* CaBa2B2Se3S3 (#1): r²SCAN alloy formation enthalpy from the C2/m parent compounds Ba2CaB2S6 and Ba2CaB2Se6 3.857 meV/atom